SevenNet-l3i5 (machine-learned potential) gives LiBSiS4 (I-4, no. 82) a lowest optical phonon at the zone centre (negative if imaginary) of 122.3 cm⁻¹.

r2SCAN gives MoVSi2 (P2/m, no. 10) a density of 6.234 g/cm³, a mean distance to the nearest neighbour of 2.486 Å, a lattice constant a of 2.746 Å, a lattice constant b of 3.762 Å, a lattice constant c of 5.376 Å and a β of the conventional cell of 103.1 °.